Calculated properties

Formula	Space group	Theory	Mean atomic volume [Å^3/atom]
Ta2SnS4Se2	P3m1	rVV10	22.3